Calculated properties

Formula; Symmetry; Method; Remark; Energy of formation [eV/atom]
GaAlNAs; P2221; DFT (LDA); doubtful: it includes the strain energy of another functional's geometry; -0.57
Ga₂Al₄PNAs₄; Cm; PET-OMAD-S (machine-learned potential); -; -0.42